First-principles data

| Compound | Symmetry | Theory | Remark | Highest phonon wavenumber at q = 0 (without LO–TO splitting) [cm-1] |
|---|---|---|---|---|
| Ti6SeO5 | P-62m, #189 | r²SCAN | without LO-TO splitting | 485 |
| Sr6SSe3Te2 | C2/m, #12 | PET-OMAD-S (machine-learned potential) | without LO-TO splitting | 186 |